Calculated properties

Au2SiS3 (space group Cmce)
functional: HSE06
computed lowest direct bandgap: 3.03 eV

PtGe2Si3As2 (space group P-1)
functional: r2SCAN+rVV10
computed lowest direct bandgap: 0.56 eV

Fr3SbTe3 (space group Pnma)
functional: HSE06
computed lowest direct bandgap: 1.90 eV

Sr5As2Te2 (space group Cmcm)
functional: HSE06
computed lowest direct bandgap: 1.65 eV
computed band gap with SOC: 1.61 eV